Calculated properties

Q: What does PBEsol give for ZrNiSi (P4/nmm) (remark: without LO-TO splitting)?
A: The ω_max(Γ) is 383 1/cm.

Task: estimate the rVV10 result for the neutral V_Br defect (next to 1 Cd and 2 Sn) in Cd2SnBr6 (C2/m) (relative to the pure elements, supercell of 36 atoms).
Answer: E_form 2.82 eV

Q: What does MN15 give for CuHgF5 (P-1)?
A: The computed energy of the lowest unoccupied state relative to the highest occupied state is 3.618 eV and the highest spin magnetic moment among all atomic sites is 1.108 Bohr magnetons.

Task: estimate the HSE06+D3 result for In3Ga3SeTe5 (Cm).
Answer: mean atomic volume 32.5 Å³ per atom

Task: estimate the SevenNet-0 (machine-learned potential) result for Y2NiP (Amm2).
Answer: G_VRH 26.22 GPa, Hill-averaged Young's modulus 71.11 GPa, Poisson's ratio from the Hill-averaged bulk and shear moduli 0.356, polycrystalline longitudinal elastic wave velocity vl 4.637 km/s, polycrystalline shear wave velocity 2.193 km/s and Debye temperature ΘD from the average sound velocity 269.0 K

Q: What does r2SCAN give for the (100) HfTa2Ge2 surface (P4/mbm) (slab thickness = 13.9 Å)?
A: The E_surf is 2.36 J/m^2.

Q: What does HSEsol give for the In_Zn defect in Ni4Cu3Zn (I4/mmm) (1 in every 4 substituted)?
A: The D(E) averaged from about 0.4 eV below to about 0.4 eV above EF is 0.327 states/eV per atom.

Q: What does HISS give for the (100) surface of SrAg2GaS4 (I-42m) (13.5 Å film)?
A: The workfunction is 6.71 eV.

Q: What does rVV10 give for germanium monosulfide (P3m1)?
A: The a is 3.578 Å, the unit-cell parameter c is 4.314 Å, the volumetric mass density is 3.636 g/cm^3, the avg. NN distance rNN is 2.468 Å and the mean interlayer distance is 4.314 Å.
Measurements on GeS (amorphous) find a density of 3.31 g/cm³.

Q: What does r2SCAN give for the Co_Pt defect in Fr2PtH2 (I4/mmm) (1 in every 5 substituted)?
A: The a is 4.516 Å, the unit-cell parameter c is 13.64 Å, the average bond length at the dopant site (2 nearest neighbors) is 1.601 Å and the volume change per atom is 0.036 %.

Q: What does PBEsol give for Sr2SnP2 (Cmc21)?
A: The computed bandgap is 0.41 eV.

Task: estimate the SOGGA result for TiNb (P4/mmm).
Answer: D(E) averaged from about 0.2 eV below to about 0.2 eV above EF 1.555 states/eV per atom and mean carrier speed at the Fermi energy 4.126 10⁵ m/s